Computed values

Q: What does r2SCAN meta-GGA give for ordered Hf0.5Zr0.5WN2 (I-4m2)?
A: The formation energy from the elements is -0.9 eV per atom.

Q: What does r2SCAN meta-GGA give for ScAg2 (I4/mmm) (remark: doubtful: it includes the strain energy of another functional's geometry)?
A: The formation energy from the elements is -0.3 eV per atom.

Q: What does DFT (PBE) give for ordered In0.5Sc0.5N (R3m) (remark: doubtful: it includes the strain energy of another functional's geometry)?
A: The formation energy from the elements is -0.7 eV per atom.

Task: estimate the DFT-LDA result for Ta2MoCN2 (Amm2) (remark: doubtful: it includes the strain energy of another functional's geometry).
Answer: formation energy from the elements -1.1 eV per atom

Q: What does r2SCAN meta-GGA give for TaLuS2 (P-6m2)?
A: The formation energy from the elements is -1.1 eV per atom.

Q: What does PET-MAD-S 1.6 (machine-learned potential) give for La3CdHg2 (P-3m1)?
A: The formation energy from the elements is -0.5 eV per atom.

Task: estimate the DFT (PBEsol) result for AlB2N2P (I-4m2).
Answer: formation energy from the elements -0.7 eV per atom

Task: estimate the optB88-vdW result for LiMgPdSn (F-43m).
Answer: formation energy from the elements -0.6 eV per atom

Q: What does DFT-LDA give for YTiGa (P4/nmm)?
A: The formation energy from the elements is -0.4 eV per atom.

Task: estimate the r2SCAN meta-GGA result for WGeTi (I4mm).
Answer: formation energy from the elements -0.2 eV per atom

Task: estimate the r2SCAN meta-GGA result for HfZr2TiN4 (I-4m2).
Answer: formation energy from the elements -1.9 eV per atom

Task: estimate the r2SCAN meta-GGA result for W2NbC3 (P-6m2).
Answer: formation energy from the elements -0.2 eV per atom

Q: What does DFT (PBEsol) give for sodium acid fluoride (R-3m)?
A: The formation energy from the elements is -2.3 eV per atom.
In the lab, it shows a formation enthalpy of -906 kJ/mol (298 K).

Q: What does DFT (PBE) give for TiWC (I-4m2)?
A: The formation energy from the elements is -0.4 eV per atom.

Task: estimate the MACE-MPA-0 (machine-learned potential) result for Ti2CO (R-3m).
Answer: formation energy from the elements -1.9 eV per atom

Task: estimate the DFT (PBE) result for YGa6 (Pm-3m).
Answer: formation energy from the elements 0.4 eV per atom